DFT results

Q: What does PBE give for a freestanding sheet of HfSn2S4Se2 (biaxial strain ε_∥ = -1.2%)?
A: The mean nearest-neighbour distance is 2.591 angstrom, the thickness between the outermost atoms is 3.244 angstrom, the smallest first-neighbour distance of selenium is 2.677 angstrom and the distance from Se to its farthest first-shell neighbor is 2.761 angstrom.

Q: What does PBE give for intermetallic Fe3Ni4Hg [Pmmm, orthorhombic] (under biaxial strain of +1.6% in the (001) plane, other dimensions fixed)?
A: The mean nearest-neighbour distance is 2.532 angstrom, the smallest first-neighbour distance of iron is 2.477 angstrom and the distance from Fe to its farthest first-shell neighbor is 2.776 angstrom.

Task: estimate the PBEsol result for Ag4AsH [R-3m] (on the lattice of Ag4AsF).
Answer: mean nearest-neighbour distance 2.291 angstrom and ⟨d⟩ from the H site to its 2 NNs 1.786 angstrom

Q: What does r2SCAN give for ordered In0.25Ga0.5Al0.25Sb [Pmm2, orthorhombic] (under biaxial strain of -2.4% in the (001) plane, other dimensions fixed)?
A: The mean nearest-neighbour distance is 2.645 angstrom, the smallest first-neighbour distance of gallium is 2.623 angstrom and the distance from Ga to its farthest first-shell neighbor is 2.632 angstrom.

Q: What does PBEsol give for ZnO [P42/mnm] (-2.25% uniaxial strain along [100], other dimensions held)?
A: The mean nearest-neighbour distance is 1.928 angstrom, the smallest first-neighbour distance of zinc is 1.928 angstrom and the distance from Zn to its farthest first-shell neighbor is 2.002 angstrom.

Q: What does PBE give for SnGe3Si8 [P3m1] (+2% uniaxial strain along [0001], other dimensions held)?
A: The mean nearest-neighbour distance is 2.430 angstrom, the smallest first-neighbour distance of tin is 2.533 angstrom and the distance from Sn to its farthest first-shell neighbor is 2.652 angstrom.

Q: What does PBE+D3(BJ) give for BaGeCO [P3m1] (on the lattice of PbGeCO)?
A: The mean nearest-neighbour distance is 2.071 angstrom and the ⟨d⟩ from the Ba site to its 3 NNs is 2.387 angstrom.

Task: estimate the LDA result for TiGeC2 [P63mc, hexagonal] (with the lattice vectors of TiSiC2).
Answer: mean nearest-neighbour distance 1.937 angstrom and ⟨d⟩ from the Ge site to its 4 NNs 1.927 angstrom

Task: estimate the PBEsol result for CeAg2Ga2 [I4/mmm] (on the lattice of CeIr2Ga2).
Answer: mean nearest-neighbour distance 2.553 angstrom and ⟨d⟩ from the Ag site to its 4 NNs 2.504 angstrom

Task: estimate the PBEsol result for Co6TiSiGe5 [P6mm, hexagonal] (+1.5% uniaxial deformation along [0001], cell otherwise fixed).
Answer: mean nearest-neighbour distance 2.431 angstrom, smallest first-neighbour distance of cobalt 2.393 angstrom and distance from Co to its farthest first-shell neighbor 2.560 angstrom

Task: estimate the PBEsol result for AgSi2 (silver silicide) [I4/mcm, tetragonal] (with the lattice vectors of CuSi2).
Answer: mean nearest-neighbour distance 2.328 angstrom and ⟨d⟩ from the Ag site to its 10 NNs 2.522 angstrom

Task: estimate the PBE result for a freestanding sheet of NbMoSe4 (niobium molybdenum selenide) (biaxial strain ε_∥ = +0.75%).
Answer: mean nearest-neighbour distance 2.570 angstrom, thickness between the outermost atoms 3.354 angstrom, smallest first-neighbour distance of selenium 2.561 angstrom and distance from Se to its farthest first-shell neighbor 2.615 angstrom